Simulation summary

| Compound | Space group | Method | Result |
|---|---|---|---|
| Cd<sub>8</sub>Zn<sub>23</sub>FeTe<sub>32</sub> | P-42m | r²SCAN+rVV10 | theoretical density 5.72 g/cm3; decomposition energy ΔE<sub>d</sub> (compound minus competing phases) 18 meV per atom; cohesive energy 2.60 eV atom⁻¹; N(E<sub>F</sub>) 0.00 per eV per atom |
| MgPd<sub>3</sub> | I4/mmm | BEEF-vdW | theoretical density 8.86 g/cm3; decomposition energy ΔE<sub>d</sub> (compound minus competing phases) -6 meV per atom; N(E<sub>F</sub>) 1.00 per eV per atom |
| LiAg7Cd4Si4Te8Se8 | P1 | r²SCAN+rVV10 | theoretical density 5.57 g/cm3; decomposition energy ΔE<sub>d</sub> (compound minus competing phases) 57 meV per atom; cohesive energy 3.16 eV atom⁻¹ |
| Na2Pb2S3 | C2/m | r²SCAN+rVV10 | theoretical density 4.72 g/cm3; decomposition energy ΔE<sub>d</sub> (compound minus competing phases) 45 meV per atom; cohesive energy 3.41 eV atom⁻¹ |
| MgGaAlO<sub>4</sub> | P4<sub>1</sub>22 | DFT (r2SCAN) | theoretical density 4.56 g/cm3; decomposition energy ΔE<sub>d</sub> (compound minus competing phases) -17 meV per atom; cohesive energy 5.62 eV atom⁻¹ |
| La<sub>3</sub>AgSiSe<sub>7</sub> | P6<sub>3</sub> | r²SCAN+rVV10 | theoretical density 5.95 g/cm3; decomposition energy ΔE<sub>d</sub> (compound minus competing phases) -45 meV per atom; cohesive energy 4.97 eV atom⁻¹ |
| BiIn4Te3 | I4/mmm | r²SCAN+rVV10 | theoretical density 7.33 g/cm3; decomposition energy ΔE<sub>d</sub> (compound minus competing phases) 27 meV per atom; cohesive energy 2.87 eV atom⁻¹; N(E<sub>F</sub>) 0.35 per eV per atom |
| HgInSbTe | R3m | r²SCAN+rVV10 | theoretical density 6.74 g/cm3; decomposition energy ΔE<sub>d</sub> (compound minus competing phases) 26 meV per atom; cohesive energy 2.37 eV atom⁻¹ |
| AgGePS | Pca2<sub>1</sub> | r²SCAN+rVV10 | theoretical density 4.76 g/cm3; decomposition energy ΔE<sub>d</sub> (compound minus competing phases) 11 meV per atom; cohesive energy 3.63 eV atom⁻¹ |
| Ba<sub>6</sub>Ga<sub>2</sub>O | P2<sub>1</sub>/c | DFT (r2SCAN) | theoretical density 4.68 g/cm3; decomposition energy ΔE<sub>d</sub> (compound minus competing phases) 17 meV per atom; cohesive energy 3.13 eV atom⁻¹; N(E<sub>F</sub>) 0.75 per eV per atom |
| Mg3Fe3(AsO4)4 | P21/c | r²SCAN+U | theoretical density 4.08 g/cm3; decomposition energy ΔE<sub>d</sub> (compound minus competing phases) 51 meV per atom |
| Ba<sub>2</sub>SrSeO<sub>6</sub> | Fm-3m | DFT (r2SCAN) | theoretical density 6.07 g/cm3; decomposition energy ΔE<sub>d</sub> (compound minus competing phases) -46 meV per atom; cohesive energy 4.86 eV atom⁻¹ |